| formula | case | functional | Hf-C distance (reacting bond in the first reactant) [Å] | Hf-C Mayer bond order (reacting bond in the first reactant) | Hirshfeld charge on the Hf in the first reactant [e] | Si-O distance (reacting bond in the second reactant) [Å] | Si-O Mayer bond order (reacting bond in the second reactant) | Hirshfeld charge on the Si at the reaction site in the second reactant [e] |
|---|---|---|---|---|---|---|---|---|
| gas-phase reaction Hf(CH3O)3Cp + cyclo[OSiH2OSiH2OSiH2] → Hf(OSiH2OSiH2OSiH2(cyclo[CHCHCHCHCH]))(CH3O)3 | second reactant: a molecular model of a siloxane ring of three Si; surface modeled: silica | ωB97X-D3(BJ) | 2.51 | 1.56 | 0.73 | 1.64 | 1.11 | 0.51 |